DFT results

Calculations on barium holmium rhenium oxide (Ba$_2$HoReO$_6$) [Fm-3m] with DFT-r2SCAN yield a real part of the relative permittivity at 633 nm of 2.7 and an imaginary relative permittivity (2nk) at 633 nm of 0.06.
Calculations on lead tin chloride (PbSn$_3$Cl$_8$) [Pm-3m] with r2SCAN+rVV10 yield a formation energy relative to the convex hull of 63 meV per atom, an atomisation energy per atom of 3.22 eV/atom, a crystallographic density D$_x$ of 4.29 g/cc and a DFT+SOC formation energy of -1.180 eV/atom.
With DFT-r2SCAN, we obtain for manganese arsenide (Mn$_5$As) [Cmmm] an unscreened free-electron (Drude) plasma energy of 3.36 eV, a minimum Drude plasma frequency over polarization directions of 2.31 eV, an energy of the lowest-lying plasmon of 16.35 eV, a percentage of solar radiation absorbed by an opaque slab of 47 %, a luminous transmittance T$_{lum}$ for a 10 nm thin film of 27 % and a width of the hyperbolic frequency range of 0.00 eV.
Calculations on barium nickel copper antimonide (BaNiCuSb$_2$) [I-4m2] with DFT-r2SCAN yield an imaginary part of the interband dielectric function at 3 eV of 9.6 and an imaginary part of the interband dielectric function at 5 eV of 8.2.
With r2SCAN+rVV10, we obtain for titanium telluride (Ti$_2$Te$_3$) [R-3c] a net magnetization of 0.40 μ_B/atom.
Calculations on the Ti-Ni-Al compound Ti$_3$Ni$_4$Al [P4/mmm] with DFT-r2SCAN yield a real part of the relative permittivity at 633 nm of 7.8 and an imaginary relative permittivity (2nk) at 633 nm of 13.
Calculations on HoPtSn [P-62m] with DFT-r2SCAN yield a modulus of rigidity (G) of 60.8 GPa, a Young's modulus E of 157 GPa, a Poisson's ratio (μ) of 0.29, a crystallographic density D$_x$ of 12.4 g/cc, a bulk modulus of 123 GPa and a universal anisotropy of 0.16.
With DFT-r2SCAN, we obtain for BaGa$_2$(P$_2$O$_7$)$_2$ [P-1] a V$_{zz}$(Ba) of 14.3 ×10²¹ V/m², an asymmetry parameter of the electric field gradient at Ba of 0.65, a magnitude of C$_Q$(Ba) of 81.5 MHz, a highest NQR transition frequency for Ba of 43.5 MHz, a V$_{zz}$(Ga) of -1.36 ×10²¹ V/m² and an asymmetry parameter of the electric field gradient at Ga of 0.69.
Calculations on Li$_3$Ni$_2$SbO$_6$ [C2/m] with r2SCAN+U shifted to the HSE06 gap yield a long-wavelength refractive index of 1.89, a high-frequency dielectric constant ε$_∞$ of 3.59, an optical constant n at 589 nm of 1.93, a long-wavelength birefringence of 0.073, a birefringence at 589 nm of 0.081 and an Abbe value of 40.
With r2SCAN+rVV10, we obtain for C$_{13}$H$_{12}$O$_2$S$_2$ [P2$_1$] a mean atomic volume of 9.8 A^3/atom.
Calculations on Y4RuGe8 [Pmm2] with DFT-r2SCAN yield a 4d-projected electron count per Y site in the occupied bands of 2.1, a centroid of the occupied Y 4d PDOS (E$_F$ = 0) of -2.45 eV, a 4d-projected electron count per Ru site in the occupied bands of 7.5, a centroid of the occupied Ru 4d PDOS (E$_F$ = 0) of -2.57 eV, a 4s-projected electron count per Ge site in the occupied bands of 1.4 and a centroid of the occupied Ge 4s PDOS (E$_F$ = 0) of -8.41 eV.
With DFT-r2SCAN, we obtain for the Ni-Pt-Cu compound NiPt$_{12}$Cu$_3$ [P4/mmm] a density of states at the Fermi level of 0.81 per eV per atom.
With DFT-r2SCAN, we obtain for lithium copper phosphide (Li$_5$Cu$_4$P$_6$) [Immm] an unscreened free-electron (Drude) plasma energy of 4.04 eV, a minimum Drude plasma frequency over polarization directions of 3.68 eV, an energy of the lowest-lying plasmon of 18.01 eV, a percentage of solar radiation absorbed by an opaque slab of 60 %, a luminous transmittance T$_{lum}$ for a 10 nm thin film of 63 % and a width of the hyperbolic frequency range of 0.00 eV.
With DFT-r2SCAN, we obtain for Al1 Bi2 Hf6 [#189] a Hf 5d partial density of states at the Fermi level per eV per Hf atom of 0.25, an Al 3p partial density of states at the Fermi level per eV per Al atom of 0.027, a Bi 6s partial density of states at the Fermi level per eV per Bi atom of 0.001 and a Bi 6p partial density of states at the Fermi level per eV per Bi atom of 0.018.
With DFT-r2SCAN, we obtain for Hf4Pd2In5 [P2/m] a 5d-projected electron count per Hf site in the occupied bands of 3.0, a centroid of the occupied Hf 5d PDOS (E$_F$ = 0) of -2.42 eV, a 4d-projected electron count per Pd site in the occupied bands of 9.1, a centroid of the occupied Pd 4d PDOS (E$_F$ = 0) of -4.31 eV, a 5s-projected electron count per In site in the occupied bands of 1.1 and a centroid of the occupied In 5s PDOS (E$_F$ = 0) of -6.07 eV.
Calculations on Y4TiRh5 [P4/mmm] with DFT-r2SCAN yield an imaginary part of the interband dielectric function at 3 eV of 13 and an imaginary part of the interband dielectric function at 5 eV of 9.3.
With DFT-r2SCAN, we obtain for the La-Sc-Zn compound LaSc$_5$Zn$_6$ [Immm] a 5d-projected electron count per La site in the occupied bands of 3.3, a centroid of the occupied La 5d PDOS (E$_F$ = 0) of -1.75 eV, a 4f-projected electron count per La site in the occupied bands of 0.2, a centroid of the occupied La 4f PDOS (E$_F$ = 0) of -1.08 eV, a 3d-projected electron count per Sc site in the occupied bands of 2.1 and a centroid of the occupied Sc 3d PDOS (E$_F$ = 0) of -1.49 eV.
Calculations on the Ba-Sr-Mg compound BaSr$_5$Mg$_4$ [P4/mmm] with DFT-r2SCAN yield a slope of ln(magnetic moment) vs. ln(volume) of 1.65 and a bulk modulus of 16.3 GPa.
Calculations on lithium silver plutonium sulfide (Li$_3$AgPu$_2$S$_6$) [C2/m] with DFT-r2SCAN yield a CBM effective mass of 7.60 mₑ.
Calculations on the Sc-Ta-Co-Bi compound ScTaCo$_2$Bi$_2$ [Pmn2$_1$] with DFT-r2SCAN yield a ΔE$_f$ of -0.22 eV/atom.
Calculations on potassium yttrium iridium oxide (K$_3$YIr$_2$O$_9$) [P6$_3$/mmc] with r2SCAN shifted to the HSE06 gap yield an ordinary index n$_o$ at 589 nm (E ⊥ c) of 2.67 and an index of refraction for c-polarized light (589 nm) of 4.17.
With DFT-r2SCAN, we obtain for the Ca-Ir-Zn compound CaIrZn [Imma] a width of the hyperbolic frequency range of 0.00 eV and an average interband ε₂ between 800 and 2500 nm of 38.
Calculations on lanthanum yttrium cobalt boride (LaYCo$_8$B$_2$) [P6/mmm] with DFT-r2SCAN yield an average atomic basin volume of lanthanum from Bader analysis of 19.2 Å³, an average atomic basin volume of yttrium from Bader analysis of 13.5 Å³, an average atomic basin volume of cobalt from Bader analysis of 12.7 Å³ and an average atomic basin volume of boron from Bader analysis of 8.4 Å³.
With r2SCAN+rVV10, we obtain for CeS$_2$I$_2$ [P-1] a 5d-projected electron count per Ce site in the occupied bands of 2.2, a 4f-projected electron count per Ce site in the occupied bands of 1.1, an occupied Ce 4f band center relative to the valence band maximum of -0.79 eV, a 3p-projected electron count per S site in the occupied bands of 4.1, an occupied S 3p band center relative to the valence band maximum of -2.78 eV and a 5p-projected electron count per I site in the occupied bands of 5.2.